Calculated properties

| Crystal | Space group | Method | Net spin moment (with spin-orbit coupling) [μB per formula unit] |
|---|---|---|---|
| Ca5Sb2 | #15 | r2SCAN+rVV10 | 1.97 |